Computed values

| formula | symmetry | case | functional | remark | result |
|---|---|---|---|---|---|
| antiperovskite Ti<sub>3</sub>AlN | - | ε_[110] = +1%, uniaxial | SevenNet-l3i5 (machine-learned potential) | - | strain energy per atom 0.750 meV atom⁻¹; stress along the uniaxial loading direction (positive for tension) 1.691 GPa |
| rhombohedral ScAlO<sub>3</sub> | R3 | R3 ordered phase, 50% dissimilar pairs | PBEsol | - | energy relative to the R32 ordering with 75% unlike pairs -8.016 meV atom⁻¹ |
| trigonal Al<sub>8</sub>P<sub>2</sub>As<sub>3</sub>Sb<sub>3</sub> | P3m1 | fixed Ga<sub>8</sub>P<sub>2</sub>As<sub>3</sub>Sb<sub>3</sub> cell | PBE | - | average nearest-neighbor distance ⟨d<sub>NN</sub>⟩ 2.502 Å; mean distance between the aluminum site and the 4 closest atoms 2.545 Å |
| orthorhombic TiNiGe | Pnma | biaxial ε<sub>∥</sub> = +2.4%, (010) plane | PBEsol | - | strain energy per atom 10.87 meV atom⁻¹; half-trace of the in-plane stress tensor (compression negative) 5.604 GPa |
| Sn2SiGe3 | P3m1 | +1.5% biaxial strain in the (0001) plane | r2SCAN+rVV10 | - | strain energy per atom 5.322 meV atom⁻¹; half-trace of the in-plane stress tensor (compression negative) 2.173 GPa |
| orthorhombic WMoO<sub>4</sub> | Cmmm | at 8 GPa | PBEsol | doubtful | unit-cell edge length b 6.928 Å |
| orthorhombic MoVP<sub>2</sub> | Imm2 | - | PBE | - | heat of formation -0.76 eV per atom |
| B33 ZrNi | Cmcm | - | PW91 | - | density of states within about 0.2 eV of the Fermi energy 0.721 states/eV per atom; mean Fermi speed 3.150 10⁵ m/s |
| Heusler TiFe<sub>2</sub>Sn | Fm-3m | biaxial ε<sub>∥</sub> = -1%, (001) plane | LAK | - | strain energy per atom 3.995 meV atom⁻¹; half-trace of the in-plane stress tensor (compression negative) -4.415 GPa |
| rhombohedral Cd<sub>2</sub>Zn<sub>3</sub>S<sub>3</sub>Se<sub>2</sub> | R3m | biaxially strained by +1.6% in the (0001) plane, cell otherwise fixed | LDA | - | hole eff. mass (directional harmonic avg.) 0.278 mₑ; strain energy per atom 4.992 meV atom⁻¹; half-trace of the in-plane stress tensor (compression negative) 2.420 GPa |
| Mo3ReS6Se2 | P3m1 | (0001) plane strained biaxially by +4.5% | PBE+D3(BJ) | - | theoretical bandgap energy 0.00 eV |
| infinite-layer SrCuO2 | P4/mmm | - | PBEsol | - | single-crystal elastic constant C13 47.92 GPa; single-crystal elastic constant C33 174.4 GPa; single-crystal elastic constant C44 54.41 GPa; Poisson's ratio ν<sub>H</sub> in the Hill approximation 0.260; longitudinal sound speed in the polycrystalline material 6.079 km s⁻¹; v<sub>t</sub> (polycrystal) 3.461 km s⁻¹ |